According to transition-state theory on PBE0-D3(BJ), the gas-phase reaction IrBr3 + NH3 → IrBr2(NH2) + HBr (remark: not checked against measurements; a ground state's spin is unsure; the products need a change of spin; the barrier from the reactants' complex may be much higher) has a log10 of the rate per molecule in s⁻¹ under 100 Pa of the co-reactant (200 °C) of -0.2, a log10 of the rate per molecule in s⁻¹ under 100 Pa of the co-reactant (300 °C) of 0.4 and a log10 of the rate per molecule in s⁻¹ under 100 Pa of the co-reactant (400 °C) of 0.8.
According to transition-state theory on PBE0-D3(BJ), the gas-phase reaction Ru(EtCp)(dmpd) + NH3 → Ru(dmpd)(NH2) + EtCpH (dmpd: 2,4-dimethylpentadienyl) (remark: not checked against measurements; the saddle lies below the separated products; the barrier from the reactants' complex may be much higher) has a log10 of the rate per molecule in s⁻¹ under 100 Pa of the co-reactant (200 °C) of -17.4, a log10 of the rate per molecule in s⁻¹ under 100 Pa of the co-reactant (300 °C) of -14.0 and a log10 of the rate per molecule in s⁻¹ under 100 Pa of the co-reactant (400 °C) of -11.6.
At the transition-state theory on r2SCAN-D4//PBE0-D3(BJ) level, the gas-phase reaction Si2H6 + NH3 → SiH2(SiH3)(NH2) + H2 (remark: not checked against measurements; the barrier from the reactants' complex may be much higher) shows a log10 of the rate per molecule in s⁻¹ under 100 Pa of the co-reactant (200 °C) of -13.2, a log10 of the rate per molecule in s⁻¹ under 100 Pa of the co-reactant (300 °C) of -10.3 and a log10 of the rate per molecule in s⁻¹ under 100 Pa of the co-reactant (400 °C) of -8.3.
At the transition-state theory on CCSD(T)//PBE0-D3(BJ) level, the gas-phase reaction Ga(iPr)3 + H2O → Ga(iPr)2(OH) + C3H8 (remark: not checked against measurements; the barrier from the reactants' complex may be much higher) shows a log10 of the rate per molecule in s⁻¹ under 100 Pa of the co-reactant (200 °C) of -2.6, a log10 of the rate per molecule in s⁻¹ under 100 Pa of the co-reactant (300 °C) of -1.8 and a log10 of the rate per molecule in s⁻¹ under 100 Pa of the co-reactant (400 °C) of -1.1.
At the transition-state theory on ωB97M(2)//PBE0-D3(BJ) level, the gas-phase reaction CuCp + H2O → Cu(OH) + CpH (remark: not checked against measurements; the saddle lies below the separated products; the barrier from the reactants' complex may be much higher) shows a log10 of the rate per molecule in s⁻¹ under 100 Pa of the co-reactant (200 °C) of -0.8, a log10 of the rate per molecule in s⁻¹ under 100 Pa of the co-reactant (300 °C) of 0.7 and a log10 of the rate per molecule in s⁻¹ under 100 Pa of the co-reactant (400 °C) of 1.7.
According to transition-state theory on PBE0-D3(BJ), the gas-phase reaction AlH3(NEtMe2) + H2O → AlH2(OH)(NEtMe2) + H2 (remark: not checked against measurements; the barrier from the reactants' complex may be much higher) has a log10 of the rate per molecule in s⁻¹ under 100 Pa of the co-reactant (200 °C) of -0.8, a log10 of the rate per molecule in s⁻¹ under 100 Pa of the co-reactant (300 °C) of -0.3 and a log10 of the rate per molecule in s⁻¹ under 100 Pa of the co-reactant (400 °C) of 0.1.
At the transition-state theory on PBE0-D3(BJ) level, the gas-phase reaction AlMe2Cl + NH3 → AlMeCl(NH2) + CH4 (remark: not checked against measurements; the barrier from the reactants' complex may be much higher) shows a log10 of the rate per molecule in s⁻¹ under 100 Pa of the co-reactant (200 °C) of 1.6, a log10 of the rate per molecule in s⁻¹ under 100 Pa of the co-reactant (300 °C) of 1.8 and a log10 of the rate per molecule in s⁻¹ under 100 Pa of the co-reactant (400 °C) of 1.9.
At the transition-state theory on PBE0-D3(BJ) level, the gas-phase reaction AlF3 + H2S → AlF2(SH) + HF (remark: not checked against measurements; the saddle lies below the separated products; the barrier from the reactants' complex may be much higher) shows a log10 of the rate per molecule in s⁻¹ under 100 Pa of the co-reactant (200 °C) of 1.3, a log10 of the rate per molecule in s⁻¹ under 100 Pa of the co-reactant (300 °C) of 2.3 and a log10 of the rate per molecule in s⁻¹ under 100 Pa of the co-reactant (400 °C) of 3.1.
According to transition-state theory on r2SCAN-D4//PBE0-D3(BJ), the gas-phase reaction SbI3 + HF → SbFI2 + HI (remark: not checked against measurements; the barrier from the reactants' complex may be much higher) has a log10 of the rate per molecule in s⁻¹ under 100 Pa of the co-reactant (200 °C) of -2.3, a log10 of the rate per molecule in s⁻¹ under 100 Pa of the co-reactant (300 °C) of -1.3 and a log10 of the rate per molecule in s⁻¹ under 100 Pa of the co-reactant (400 °C) of -0.6.
At the transition-state theory on r2SCAN-D4//PBE0-D3(BJ) level, the gas-phase reaction SiHCl3 + NH3 → SiHCl2(NH2) + HCl (remark: not checked against measurements; the barrier from the reactants' complex may be much higher) shows a log10 of the rate per molecule in s⁻¹ under 100 Pa of the co-reactant (200 °C) of -2.5, a log10 of the rate per molecule in s⁻¹ under 100 Pa of the co-reactant (300 °C) of -1.6 and a log10 of the rate per molecule in s⁻¹ under 100 Pa of the co-reactant (400 °C) of -1.0.
According to transition-state theory on ωB97M(2)//PBE0-D3(BJ), the gas-phase reaction TaH5 + H2O → TaH4(OH) + H2 (remark: not checked against measurements; the reactants first form a complex; the barrier from the reactants' complex may be much higher; at the collision or kT/h limit) has a log10 of the rate per molecule in s⁻¹ under 100 Pa of the co-reactant (200 °C) of 7.0.
According to transition-state theory on CCSD(T)//PBE0-D3(BJ), the gas-phase reaction Sc(OEt)3 + H2O → Sc(OH)(OEt)2 + EtOH (remark: not checked against measurements; the saddle lies below the separated products; the reactants first form a complex; the barrier from the reactants' complex may be much higher) has a log10 of the rate per molecule in s⁻¹ under 100 Pa of the co-reactant (400 °C) of 6.8.
At the transition-state theory on r2SCAN-D4//PBE0-D3(BJ) level, the gas-phase reaction SiH2Me2 + H2O → SiH2Me(OH) + CH4 (remark: not checked against measurements; the barrier from the reactants' complex may be much higher) shows a log10 of the rate per molecule in s⁻¹ under 100 Pa of the co-reactant (200 °C) of -16.2, a log10 of the rate per molecule in s⁻¹ under 100 Pa of the co-reactant (300 °C) of -12.9 and a log10 of the rate per molecule in s⁻¹ under 100 Pa of the co-reactant (400 °C) of -10.6.
According to transition-state theory on ωB97M(2)//PBE0-D3(BJ), the gas-phase reaction SeMe2 + H2O → SeMe(OH) + CH4 (remark: not checked against measurements; the barrier from the reactants' complex may be much higher) has a log10 of the rate per molecule in s⁻¹ under 100 Pa of the co-reactant (200 °C) of -36.4, a log10 of the rate per molecule in s⁻¹ under 100 Pa of the co-reactant (300 °C) of -29.5 and a log10 of the rate per molecule in s⁻¹ under 100 Pa of the co-reactant (400 °C) of -24.6.
At the transition-state theory on CCSD(T)//PBE0-D3(BJ) level, the gas-phase reaction TiH4 + NH3 → TiH3(NH2) + H2 (remark: not checked against measurements; the reactants first form a complex; the barrier from the reactants' complex may be much higher; at the collision or kT/h limit) shows a log10 of the rate per molecule in s⁻¹ under 100 Pa of the co-reactant (200 °C) of 7.0, a log10 of the rate per molecule in s⁻¹ under 100 Pa of the co-reactant (300 °C) of 7.0 and a log10 of the rate per molecule in s⁻¹ under 100 Pa of the co-reactant (400 °C) of 6.9.
According to transition-state theory on r2SCAN-D4//PBE0-D3(BJ), the gas-phase reaction Ru(tBu-amd)2(CO)2 + H2 → RuH(tBu-amd)(CO)2 + HtBu-amd (tBu-amd: N,N'-di-tert-butylacetamidinato) (remark: not checked against measurements; oxidative addition wasn't searched) has a log10 of the rate per molecule in s⁻¹ under 100 Pa of the co-reactant (200 °C) of -10.9, a log10 of the rate per molecule in s⁻¹ under 100 Pa of the co-reactant (300 °C) of -8.3 and a log10 of the rate per molecule in s⁻¹ under 100 Pa of the co-reactant (400 °C) of -6.5.